Simulation summary

PBEsol + Boltzmann transport with a constant mean free path run on Ta₅As₄ (#87), structure optimized with r2SCAN (remark: the same calculation in r2SCAN missed its lab check; so anisotropic that a polycrystal's value can lie far from the mean) finished: single-band carrier concentration at 295 K from the absolute value of the mean R_H = 1.29 ×10²² cm⁻³, Hall mobility μ_H at 295 K per nanometer of mean free path = 1.67 cm²/(V s)
HSE06 + Boltzmann transport with a constant mean free path run on Rh₂Sb (#62), r2SCAN-optimized geometry with lattice parameters b < a < c (remark: the same calculation in r2SCAN missed its lab check) finished: single-band carrier concentration at 295 K from the absolute value of the mean R_H = 1.28 ×10²² cm⁻³, Hall mobility μ_H at 295 K per nanometer of mean free path = 2.03 cm²/(V s)
r²SCAN + Boltzmann transport with a constant mean free path run on RuYSi (#62), r2SCAN-optimized geometry with lattice parameters b < a < c (remark: this method missed its lab check; so anisotropic that a polycrystal's value can lie far from the mean) finished: single-band carrier concentration at 295 K from the absolute value of the mean R_H = 0.977 ×10²² cm⁻³, Hall mobility μ_H at 295 K per nanometer of mean free path = 3.81 cm²/(V s)
PBEsol + Boltzmann transport with a constant mean free path run on Pb₃RuLa₅ (#193), structure optimized with r2SCAN (remark: the same calculation in r2SCAN missed its lab check; the mean Hall coefficient's sign depends on the scattering that is assumed; so anisotropic that a polycrystal's value can lie far from the mean) finished: single-band carrier concentration at 295 K from the absolute value of the mean R_H = 1.33 ×10²² cm⁻³, Hall mobility μ_H at 295 K per nanometer of mean free path = 1.32 cm²/(V s)
r²SCAN + Boltzmann transport with a constant mean free path run on LiMg2Tl (Fm-3m), r2SCAN structure (remark: this method missed its lab check; the lattice has imaginary phonons at 295 K in one or more functionals; the bands' parts of the mean Hall coefficient nearly cancel, so unequal scattering could change even its sign) finished: single-band carrier concentration at 295 K from the absolute value of the mean R_H = 4.45 ×10²² cm⁻³, Hall mobility μ_H at 295 K per nanometer of mean free path = 0.581 cm²/(V s)
r²SCAN + Boltzmann transport with a constant mean free path run on Pt₃Zr₅ (#193), structure optimized with r2SCAN (remark: this method missed its lab check; may not be converged; so anisotropic that a polycrystal's value can lie far from the mean) finished: single-band carrier concentration at 295 K from the absolute value of the mean R_H = 1.83 ×10²² cm⁻³, Hall mobility μ_H at 295 K per nanometer of mean free path = 1.81 cm²/(V s)
r²SCAN + spin-orbit coupling + Boltzmann transport with a constant mean free path run on BaRh2P2 (I4/mmm), r2SCAN structure (remark: the same calculation in r2SCAN missed its lab check) finished: single-band carrier concentration at 295 K from the absolute value of the mean R_H = 5.63 ×10²² cm⁻³, Hall mobility μ_H at 295 K per nanometer of mean free path = 0.803 cm²/(V s)
LAK + Boltzmann transport with a constant mean free path run on CdY₂Ge₂ (#127), structure optimized with r2SCAN (remark: the same calculation in r2SCAN missed its lab check) finished: single-band carrier concentration at 295 K from the absolute value of the mean R_H = 1.24 ×10²² cm⁻³, Hall mobility μ_H at 295 K per nanometer of mean free path = 1.65 cm²/(V s)
r²SCAN + Boltzmann transport with a constant mean free path run on SnGa₅Ba₅ (#187), structure optimized with r2SCAN (remark: this method missed its lab check; may not be converged) finished: single-band carrier concentration at 295 K from the absolute value of the mean R_H = 0.709 ×10²² cm⁻³, Hall mobility μ_H at 295 K per nanometer of mean free path = 2.30 cm²/(V s)
PBEsol + Boltzmann transport with a constant mean free path run on Al₂CoY (#63), at the r2SCAN equilibrium geometry, lattice constants ordered a < c < b (remark: the same calculation in r2SCAN missed its lab check) finished: single-band carrier concentration at 295 K from the absolute value of the mean R_H = 5.18 ×10²² cm⁻³, Hall mobility μ_H at 295 K per nanometer of mean free path = 0.922 cm²/(V s)
LAK + Boltzmann transport with a constant mean free path run on BiCu (#51), r2SCAN-optimized geometry with lattice parameters b < a < c (remark: the same calculation in r2SCAN missed its lab check; without dispersion, so weakly bound layers or chains may lie too far apart; so anisotropic that a polycrystal's value can lie far from the mean) finished: single-band carrier concentration at 295 K from the absolute value of the mean R_H = 7.70 ×10²² cm⁻³, Hall mobility μ_H at 295 K per nanometer of mean free path = 0.413 cm²/(V s)
r²SCAN + Boltzmann transport with a constant mean free path run on alpha-Nb₂C (#62), r²SCAN geometry, b < c < a setting (remark: this method missed its lab check) finished: single-band carrier concentration at 295 K from the absolute value of the mean R_H = 0.399 ×10²² cm⁻³, Hall mobility μ_H at 295 K per nanometer of mean free path = 4.06 cm²/(V s)
PBEsol + Boltzmann transport with a constant mean free path run on TlCu2S2 (I4/mmm), r2SCAN structure (remark: the same calculation in r2SCAN missed its lab check; so anisotropic that a polycrystal's value can lie far from the mean) finished: single-band carrier concentration at 295 K from the absolute value of the mean R_H = 1.63 ×10²² cm⁻³, Hall mobility μ_H at 295 K per nanometer of mean free path = 1.85 cm²/(V s)
r²SCAN + Boltzmann transport with a constant mean free path run on CrB-type VB (#63), at the r2SCAN equilibrium geometry, lattice constants ordered c < a < b (remark: this method missed its lab check) finished: single-band carrier concentration at 295 K from the absolute value of the mean R_H = 1.04 ×10²² cm⁻³, Hall mobility μ_H at 295 K per nanometer of mean free path = 4.48 cm²/(V s)
r²SCAN + Boltzmann transport with a constant mean free path run on RuSc₂Si₂ (#12), r²SCAN geometry, b < c < a setting (remark: this method missed its lab check; the bands' parts of the mean Hall coefficient nearly cancel, so unequal scattering could change even its sign; so anisotropic that a polycrystal's value can lie far from the mean) finished: single-band carrier concentration at 295 K from the absolute value of the mean R_H = 3.79 ×10²² cm⁻³, Hall mobility μ_H at 295 K per nanometer of mean free path = 0.562 cm²/(V s)
r²SCAN + Boltzmann transport with a constant mean free path run on Sn₃Zr₅S (#193), structure optimized with r2SCAN (remark: this method missed its lab check; the bands' parts of the mean Hall coefficient nearly cancel, so unequal scattering could change even its sign; so anisotropic that a polycrystal's value can lie far from the mean) finished: single-band carrier concentration at 295 K from the absolute value of the mean R_H = 20.3 ×10²² cm⁻³, Hall mobility μ_H at 295 K per nanometer of mean free path = 0.102 cm²/(V s)
r²SCAN + spin-orbit coupling + Boltzmann transport with a constant mean free path run on AlB2-type ZrB2 (P6/mmm), r2SCAN structure (remark: the same calculation in r2SCAN missed its lab check) finished: single-band carrier concentration at 295 K from the absolute value of the mean R_H = 0.367 ×10²² cm⁻³, Hall mobility μ_H at 295 K per nanometer of mean free path = 7.38 cm²/(V s)
r²SCAN + spin-orbit coupling + Boltzmann transport with a constant mean free path run on D019 Ni₃Zr, structure optimized with r2SCAN (remark: the same calculation in r2SCAN missed its lab check; so anisotropic that a polycrystal's value can lie far from the mean) finished: single-band carrier concentration at 295 K from the absolute value of the mean R_H = 4.15 ×10²² cm⁻³, Hall mobility μ_H at 295 K per nanometer of mean free path = 0.473 cm²/(V s)
PBEsol + Boltzmann transport with a constant mean free path run on Zr₅Ge₃ (#193), structure optimized with r2SCAN (remark: the same calculation in r2SCAN missed its lab check) finished: single-band carrier concentration at 295 K from the absolute value of the mean R_H = 4.18 ×10²² cm⁻³, Hall mobility μ_H at 295 K per nanometer of mean free path = 0.584 cm²/(V s)
LAK + Boltzmann transport with a constant mean free path run on GeNb₃S₆ (#193), structure optimized with r2SCAN (remark: the same calculation in r2SCAN missed its lab check; so anisotropic that a polycrystal's value can lie far from the mean) finished: single-band carrier concentration at 295 K from the absolute value of the mean R_H = 0.509 ×10²² cm⁻³, Hall mobility μ_H at 295 K per nanometer of mean free path = 3.48 cm²/(V s)
PBEsol + Boltzmann transport with a constant mean free path run on ThCr2Si2-type BaRu2As2 (I4/mmm), r2SCAN structure (remark: the same calculation in r2SCAN missed its lab check) finished: single-band carrier concentration at 295 K from the absolute value of the mean R_H = 2.56 ×10²² cm⁻³, Hall mobility μ_H at 295 K per nanometer of mean free path = 0.902 cm²/(V s)
LAK + Boltzmann transport with a constant mean free path run on alpha-LaC₂, structure optimized with r2SCAN (remark: the same calculation in r2SCAN missed its lab check) finished: single-band carrier concentration at 295 K from the absolute value of the mean R_H = 2.22 ×10²² cm⁻³, Hall mobility μ_H at 295 K per nanometer of mean free path = 2.23 cm²/(V s)
PBEsol + Boltzmann transport with a constant mean free path run on delta-NbH₂, structure optimized with r2SCAN (remark: the same calculation in r2SCAN missed its lab check) finished: single-band carrier concentration at 295 K from the absolute value of the mean R_H = 4.64 ×10²² cm⁻³, Hall mobility μ_H at 295 K per nanometer of mean free path = 1.64 cm²/(V s)
HSE06 + Boltzmann transport with a constant mean free path run on Sn₃PdBa (#107), structure optimized with r2SCAN (remark: the same calculation in r2SCAN missed its lab check) finished: single-band carrier concentration at 295 K from the absolute value of the mean R_H = 5.15 ×10²² cm⁻³, Hall mobility μ_H at 295 K per nanometer of mean free path = 0.615 cm²/(V s)
HSE06 + Boltzmann transport with a constant mean free path run on CdHf (#129), structure optimized with r2SCAN (remark: the same calculation in r2SCAN missed its lab check) finished: single-band carrier concentration at 295 K from the absolute value of the mean R_H = 2.00 ×10²² cm⁻³, Hall mobility μ_H at 295 K per nanometer of mean free path = 1.84 cm²/(V s)
r²SCAN + spin-orbit coupling + Boltzmann transport with a constant mean free path run on D023-Ga₃Zr (#139), structure optimized with r2SCAN (remark: the same calculation in r2SCAN missed its lab check; so anisotropic that a polycrystal's value can lie far from the mean) finished: single-band carrier concentration at 295 K from the absolute value of the mean R_H = 5.63 ×10²² cm⁻³, Hall mobility μ_H at 295 K per nanometer of mean free path = 0.602 cm²/(V s)
HSE06 + Boltzmann transport with a constant mean free path run on Mg3Cd (P63/mmc), r2SCAN structure (remark: the same calculation in r2SCAN missed its lab check) finished: single-band carrier concentration at 295 K from the absolute value of the mean R_H = 3.03 ×10²² cm⁻³, Hall mobility μ_H at 295 K per nanometer of mean free path = 1.42 cm²/(V s)
r²SCAN + Boltzmann transport with a constant mean free path run on fluorite-type Ga₂Pt (#225), structure optimized with r2SCAN (remark: this method missed its lab check) finished: single-band carrier concentration at 295 K from the absolute value of the mean R_H = 11.8 ×10²² cm⁻³, Hall mobility μ_H at 295 K per nanometer of mean free path = 0.648 cm²/(V s)
HSE06 + Boltzmann transport with a constant mean free path run on Os2Al3 (I4/mmm), r2SCAN structure (remark: the same calculation in r2SCAN missed its lab check; so anisotropic that a polycrystal's value can lie far from the mean) finished: single-band carrier concentration at 295 K from the absolute value of the mean R_H = 2.16 ×10²² cm⁻³, Hall mobility μ_H at 295 K per nanometer of mean free path = 1.63 cm²/(V s)
r²SCAN + Boltzmann transport with a constant mean free path run on Al₂NiY (#63), at the r2SCAN equilibrium geometry, lattice constants ordered a < c < b (remark: this method missed its lab check; so anisotropic that a polycrystal's value can lie far from the mean) finished: single-band carrier concentration at 295 K from the absolute value of the mean R_H = 2.64 ×10²² cm⁻³, Hall mobility μ_H at 295 K per nanometer of mean free path = 1.34 cm²/(V s)
r²SCAN + Boltzmann transport with a constant mean free path run on α-Ta₅Si₃, structure optimized with r2SCAN (remark: this method missed its lab check) finished: single-band carrier concentration at 295 K from the absolute value of the mean R_H = 1.34 ×10²² cm⁻³, Hall mobility μ_H at 295 K per nanometer of mean free path = 2.70 cm²/(V s)
LAK + Boltzmann transport with a constant mean free path run on Sc3OsC4 (C2/m), r2SCAN structure, axes b < c < a (remark: the same calculation in r2SCAN missed its lab check; may not be converged; so anisotropic that a polycrystal's value can lie far from the mean) finished: single-band carrier concentration at 295 K from the absolute value of the mean R_H = 3.53 ×10²² cm⁻³, Hall mobility μ_H at 295 K per nanometer of mean free path = 0.679 cm²/(V s)